{"compound": "Mg2SnGeN4", "space_group": "Pmn21", "system": "Si substituting for Sn, 1 in 4", "method": "r2SCAN", "theoretical width of the largest electronic gap close to EF [eV]": 2.163, "theoretical energy gap between occupied and unoccupied states [eV]": 2.163}
{"compound": "Cr1 Na3 O4", "space_group": "I-42m, tetragonal", "system": "(1 0 0) facet, 10.0 Å slab", "method": "r2SCAN+rVV10", "vacuum work function [eV]": 3.3}
{"compound": "Ga1 P1 Se4", "space_group": "P-1, triclinic", "method": "r2SCAN+D3(BJ)", "theoretical width of the largest electronic gap close to EF [eV]": 1.493, "theoretical energy gap between occupied and unoccupied states [eV]": 1.493}
{"compound": "Nb3 Ta4", "space_group": "R-3m, rhombohedral", "system": "neutral tantalum vacancy (VTa) (next to 4 Nb and 4 Ta), supercell of 28 atoms", "method": "OFR2", "average DOS within approximately ±0.4 eV of the Fermi level [states/eV per atom]": 1.258}
{"compound": "Cd5 Hg1 S3 Se3", "space_group": "Cm, monoclinic", "system": "neutral sulfur interstitial (S_i), 36-atom supercell, referenced to the pure elements", "method": "PBEsol", "E_form [eV]": 1.1}
{"compound": "Hf1 Pd5 Sc4", "space_group": "P4/mmm, tetragonal", "method": "r2SCAN", "cell volume per atom [Å3/atom]": 18}
{"compound": "TiRh2Pd", "space_group": "P4/mmm", "method": "HISS", "average DOS within approximately ±0.4 eV of the Fermi level [states/eV per atom]": 0.531}
{"compound": "C1 Ge1", "space_group": "P3m1, trigonal", "system": "germanium-site antimony (SbGe) (site 5 of 5), doped with 5% antimony", "method": "r2SCAN", "a-axis length [Å]": 3.250, "c lattice constant [Å]": 13.27, "average distance from the dopant site to its 4 nearest neighbors [Å]": 2.097, "volume change per atom [%]": 1.736}
{"compound": "Rh4 Sc3 Zn1", "space_group": "R-3m, rhombohedral", "system": "(10-10) facet, 6.4 Å slab", "method": "AM05", "vacuum work function [eV]": 3.4}
{"compound": "Nb8Pd", "space_group": "I4/mmm", "system": "neutral Nb vacancy (14-fold site), 27-atom cell, Pd-rich", "method": "r2SCAN-L", "remark": "doubtful: it includes the strain energy of another functional's geometry", "E_form [eV]": 2.9}
{"compound": "Am1 Cl3", "space_group": "P63/m, hexagonal", "method": "TASK", "largest atomic spin magnetic moment [μB]": 6.155}
{"compound": "Al5 Co2 Ni1 Ru2", "system": "(11-20)-oriented film, approximately 8 Å thick, indexed in the ordered unit cell, with Cu on the outermost Al sites", "method": "r2SCAN", "total magnetic moment per atom [μB/atom]": 0.4}
{"compound": "Al3 Ge2 Pt1 Y3", "space_group": "P-62m, hexagonal", "system": "(10-10) facet, 18.0 Å slab", "method": "HISS+SOC", "average DOS within approximately ±0.2 eV of the Fermi level [states/eV per atom]": 0.253}
{"compound": "Ca1 La2 Ni2", "space_group": "Cmmm, orthorhombic", "method": "N12", "formation energy from the elements [eV per atom]": -0.2}
{"compound": "Co1 Hf1 Ru1 Sc1", "space_group": "P4mm, tetragonal", "system": "hafnium-site zirconium (ZrHf), on 1 of 8 sublattice sites", "method": "PBEsol+DMFT", "highest long-lived on-site d-electron moment in the paramagnetic (PM) phase [μB]": 0.250, "largest equal-time local magnetic moment of any d shell [μB]": 1.443}
{"compound": "Pb7 S8 Sn1", "space_group": "P4/mmm, tetragonal", "system": "neutral sulfur antisite on the lead site (SPb) (site 4 of 4), supercell of 32 atoms", "method": "LDA", "remark": "doubtful: the cell's symmetry or starting geometry may have kept it from a lower structure", "net μ_spin per cell [μB]": 0.000, "largest atomic spin magnetic moment [μB]": 0.000}
{"compound": "Fe1 Ni1 Pd1 Pt1", "space_group": "I-4m2, tetragonal", "system": "(1 0 0) facet, 5.7 Å slab", "method": "EAM (force field)", "γ_surf [J m⁻²]": 2.1}
{"compound": "Pb3 S2 Se1", "space_group": "P4/mmm, tetragonal", "system": "lead-site antimony (SbPb) (next to 5 S and 1 Se), on 1 of 12 sublattice sites", "method": "PET-OMAD-S (machine-learned potential)", "substitution energy E_sub [eV]": 1.0}
{"compound": "ordered Ga0.875Al0.125Sb", "space_group": "Amm2, orthorhombic", "system": "gallium-site zinc (ZnGa) (site 3 of 4), on 1 of 14 sublattice sites", "method": "r2SCAN+SOC", "remark": "doubtful: it includes the strain energy of another functional's geometry", "substitution energy E_sub [eV]": 0.3}
{"compound": "C2 Mn1 Y1", "space_group": "P63/mmc, hexagonal", "system": "(11-20) facet, 6.7 Å slab", "method": "HSE06", "remark": "doubtful", "vacuum work function [eV]": 2.5}
{"compound": "Al4 Mo1", "space_group": "Cm, monoclinic", "system": "molybdenum-site tin (SnMo) (10-fold site), on 1 of 6 sublattice sites", "method": "HSE06", "remark": "doubtful: it includes the strain energy of another functional's geometry", "substitution energy E_sub [eV]": 3.4}
{"compound": "Ta3W12Mo", "space_group": "C2/m", "system": "Bi substituting for W (site 5 of 6), 1 in 36", "method": "PBEsol", "average DOS within approximately ±0.4 eV of the Fermi level [states/eV per atom]": 0.434}
{"compound": "La1 Pd1 Sb2", "space_group": "P4/nmm, tetragonal", "system": "(1 0 0) facet, 8.9 Å slab", "method": "PBEsol", "vacuum work function [eV]": 3.8}
{"compound": "6H-Ba3CaRu2O9", "system": "neutral calcium interstitial (Ca_i), 30-atom supercell, referenced to the pure elements", "method": "MACE-MPA-0 (machine-learned potential)", "remark": "not the ground state", "E_form [eV]": -0.9}
{"compound": "Rh3 Zn1", "space_group": "R-3m, rhombohedral", "system": "zinc-site gold (AuZn) (site 2 of 2), on 1 of 9 sublattice sites", "method": "vdW-DF2", "remark": "doubtful: it includes the strain energy of another functional's geometry", "substitution energy E_sub [eV]": 1.3}
{"compound": "Ge1 Ir1 Y1", "space_group": "Pnma, orthorhombic", "system": "neutral iridium vacancy (VIr), supercell of 24 atoms", "method": "r2SCAN+SOC", "average DOS within approximately ±0.4 eV of the Fermi level [states/eV per atom]": 0.435}
{"compound": "Cu2 Se1 Sn1 Te3 Zn1", "space_group": "Cm, monoclinic", "system": "(0 1 0) facet, 12.7 Å slab", "method": "HSE06", "CBM depth below vacuum [eV]": 4.2}
{"compound": "Au4 Ca3 Ge2", "space_group": "C2/m, monoclinic", "system": "(0 0 1) facet, 15.9 Å slab", "method": "SOGGA", "average DOS within approximately ±0.2 eV of the Fermi level [states/eV per atom]": 0.492}
{"compound": "Au2 In1 Sr1", "space_group": "P63/mmc, hexagonal", "system": "(10-10) facet, 8.3 Å slab", "method": "r2SCAN", "γ_surf [J m⁻²]": 0.9}
{"compound": "F6 Ga1 Na3", "space_group": "R-3, rhombohedral", "system": "gallium-site lead (PbGa), on 1 of 4 sublattice sites", "method": "r2SCAN", "substitution energy E_sub [eV]": 4.2}
{"compound": "Ga1 Ni2 Sc3", "space_group": "P4/mmm, tetragonal", "system": "(1 1 0) facet, 4.5 Å slab", "method": "r2SCAN", "average nearest-neighbour interatomic distance [Å]": 2.520, "geometric slab thickness excluding atomic radii [Å]": 2.430, "shortest nearest-neighbor distance [Å]": 2.441}
{"compound": "TiSbTe", "space_group": "C2/m", "system": "neutral Sb-on-Ti antisite, 30-atom cell", "method": "PBEsol", "average DOS within approximately ±0.4 eV of the Fermi level [states/eV per atom]": 0.389}